PBEsol gives a neutral Te vacancy (next to 3 Pt) in TiPtTe4 in P-3m1 (24-atom cell) a DOS within ~0.4 eV of EF of 0.566 states/eV per atom. r2SCAN predicts that a chromium atom occupying a manganese lattice site in orthorhombic MnAl₆ (sublattice concentration 1/4) has a DOS within ~0.4 eV of EF of 0.367 states/eV per atom. r2SCAN gives a gold atom occupying a titanium lattice site in TiPt₈ in #139 (x_Au = 20%) a DOS within ~0.4 eV of EF of 0.915 states/eV per atom. HSE06 gives Ag substituting for Cu in Mg4AuCu in I422 (1 in 4) a DOS within ~0.4 eV of EF of 0.305 states/eV per atom.